Task: estimate the Boltzmann equation in r²SCAN result for AgAl2Ge2As5 (C2) (temperature: 300, grain: 50).
Answer: lattice thermal conductivity (κ_xx + κ_yy + κ_zz)/3 at room temperature (r2SCAN, BTE) 8.05 W/mK, 300 K lattice thermal conductivity (LTC) in the lowest-κ direction from r2SCAN Boltzmann transport calculations 7.88 W/mK, ratio of κ_L in the most conductive direction to that in the least conductive at room temperature (Boltzmann transport, r²SCAN) 1.05, mean relative phonon linewidth at room temperature (BTE, r2SCAN) 0.76 %, off-diagonal share of the lattice thermal conductivity at room temperature from r2SCAN Boltzmann transport 0.99 % and r²SCAN κ_l,avg at room temperature and grain size d = 50 nm 2.4 W/mK

Q: What does r²SCAN, of the electrons alone, at long wavelengths give for Bi₃S₄Br (C2/m)?
A: The birefringence Δn is 0.706 and the index of refraction is 2.611.

Q: What does r²SCAN+U, with HSE06's ε∞ give for MnVO₄ (C2/m)?
A: The max. Gamma-point phonon frequency (incl. LO/TO splitting) is 1034 cm-1 and the greatest of the three principal refractive indices is 2.36.

Task: estimate the DFT-r2SCAN result for HgSnAs₂ (I4̄2d).
Answer: density 6.81 g/cm^3, decomposition energy ΔE_d (compound minus competing phases) -5 meV per atom and N(E_F) 0.01 per eV per atom

Task: estimate the r²SCAN+U result for CuPd₃O₄ (Pmna).
Answer: shear modulus μ 41 GPa and Young modulus 113 GPa

Task: estimate the DFT-r2SCAN result for BiTeF (P4/nmm).
Answer: net magnetization 0.00 μB/atom

Q: What does harmonic phonons (r²SCAN+U, with PBEsol+U's Born charges) give for Mg₁₄CdMnO₁₆ (P4/mmm)?
A: The minimum Γ-point optical phonon frequency using r2SCAN with a Hubbard U correction (imaginary modes negative) is 124 cm-1, the r²SCAN+U mean phonon frequency ⟨ω⟩ is 372 cm-1, the phonon zero-point energy E_ZP from r2SCAN with a Hubbard U correction is 69.1 meV per atom and the upper limit of the r²SCAN+U phonon spectrum is 709 cm-1.

Q: What does r²SCAN+rVV10 give for a (011)-oriented Sr₂MgBi₂ surface (Cmc2₁)?
A: The E_surf is 0.68 J m⁻².

Q: What does DFT-HSE06 give for CaBe2Sb2 (C2/m)?
A: The E_form is -0.38 eV per atom.

Q: What does DFT-r2SCAN give for NaTaW₂Si₆N₁₂ (P6̄2m)?
A: The net magnetization is 0.00 μB/atom.

Task: estimate the r²SCAN+rVV10 result for HgP₂ (I4₁22).
Answer: net magnetization 0.00 μB/atom

Task: estimate the DFT-r2SCAN result for Ca₃InN (Pm3̄m).
Answer: density 3.46 g/cm^3, decomposition energy ΔE_d (compound minus competing phases) 52 meV per atom, energy of cohesion 3.46 eV per atom and N(E_F) 0.59 per eV per atom

Task: estimate the DFT-r2SCAN result for a (101̄1)-oriented Rb₂BaPb₂UO₉ surface (P3̄m1).
Answer: E_surf 0.95 J m⁻²

Task: estimate the DFT-HSE06 result for YBi₇Mo₄O₂₄ (P1).
Answer: calculated band gap 3.26 eV

Q: What does r²SCAN+D4 give for Ta2CSe2 (P-3m1)?
A: The compression modulus is 66 GPa.

Q: What does Boltzmann equation in r²SCAN+U, with O's mass set to 48 give for 3R-AgCoO₂ (temperature: 300, grain: 50, mass of: O, mass: 48.0)?
A: The κ_l,avg (grain size 50 nm, T = 300 K, BTE/r2SCAN+U, mass of one species changed) is 23.05 W/mK.

Q: What does Boltzmann equation in r²SCAN give for Pd₆ZrO₈ (Fm3̄m) (temperature: 300)?
A: The κ_l,avg at room temperature (r²SCAN) is 18.8 W/mK, the 300 K lattice thermal conductivity (LTC) in the lowest-κ direction from r2SCAN Boltzmann transport calculations is 18.83 W/mK, the ratio of κ_L in the most conductive direction to that in the least conductive at room temperature (Boltzmann transport, r²SCAN) is 1.00, the mean relative phonon linewidth at room temperature (BTE, r2SCAN) is 0.67 % and the off-diagonal share of the lattice thermal conductivity at room temperature from r2SCAN Boltzmann transport is 1.54 %.

Q: What does DFT-HSE06 give for Al₂TiO₅ (Pbam)?
A: The average volume per atom is 11.4 Å³/atom.

Q: What does DFT-HSE06 give for CaO₂ (Cmce)?
A: The calculated band gap is 4.94 eV.

Task: estimate the DFT-r2SCAN result for a (101̄4)-oriented YZnGe surface (P6₃/mmc).
Answer: E_surf 1.19 J m⁻²

Q: What does DFT-HSE06 give for RhTaO₄ (I4₁md) (temperature: 300)?
A: The κ_ph at room temperature along the most thermally conductive direction, from the BTE at the HSE06 level is 18.21 W/mK, the HSE06-BTE average κ_lat at room temperature with no isotope scattering is 17.74 W/mK, the relative contribution of four-phonon processes to the scattering of heat-carrying modes at room temperature, from the Boltzmann transport equation with HSE06 is 4.0 %, the Λ_50 at room temperature (phonon BTE, HSE06) is 105.6 nm, the phonon thermal conductivity along a at room temperature from the BTE with HSE06 force constants is 17.48 W/mK and the κ_lat along the b axis at room temperature from the phonon Boltzmann equation in HSE06 is 17.48 W/mK.

Q: What does r²SCAN+D4 give for Hf₂Zr₂C₃Cl₂ (P3̄m1)?
A: The density is 7.60 g/cm^3, the decomposition energy ΔE_d (compound minus competing phases) is 27 meV per atom and the N(E_F) is 0.47 per eV per atom.

Q: What does DFT-r2SCAN give for a (110)-oriented Lu₂HfZrAuTl₃ surface (P4mm)?
A: The E_surf is 0.95 J m⁻².

Q: What does Boltzmann equation in r²SCAN give for HgTaO₃ (P4̄c2)?
A: The off-diagonal share of the lattice thermal conductivity at room temperature from r2SCAN Boltzmann transport is 38.10 % and the average frequency-normalised phonon broadening at room temperature at the r2SCAN level is 2.1 %.

Task: estimate the DFT-HSE06 result for Ca₃Ta₄Nb₂O₁₂ (Cmm2).
Answer: calculated band gap 2.01 eV

Q: What does DFT-r2SCAN give for ZrNb2WO10 (P1)?
A: The calculated band gap is 2.16 eV.

Task: estimate the r²SCAN+rVV10 result for ZrNb₂WO₄(AsO₄)₄ (Pm).
Answer: net magnetization 0.00 μB/atom

Q: What does r²SCAN+rVV10 give for Mg3CdS4 (R-3m) (temperature: 300)?
A: The r2SCAN BTE lattice thermal conductivity along c at room temperature is 2.93 W/mK.

Q: What does r²SCAN+rVV10 give for the (001) surface of Tl2PdAs4Se6S2 (P-1)?
A: The IP is 5.21 eV.

Q: What does PBEsol, with HSE06's band energies give for TlNdSe₂ (R3̄m) (carriers: holes)?
A: The ρ_acoustic/ρ_total for holes, to the nearest 5% is 0.00 % and the density of states effective mass m*_d of holes from HSE06 bands is 0.27 m₀.

Q: What does r²SCAN, intrinsic part, bands filled at 300 K give for Bi₆CdTe₄ (P3̄m1)?
A: The spin Hall conductivity (r2SCAN) is 280 ħ/e S/cm and the r2SCAN spin Hall conductivity with spin polarization parallel to the spin current is 172 ħ/e S/cm.

Task: estimate the DFT-r2SCAN result for a (010)-oriented ordered Ge₀.₂₅Si₀.₇₅C surface (Pmc2₁).
Answer: E_surf 2.30 J m⁻²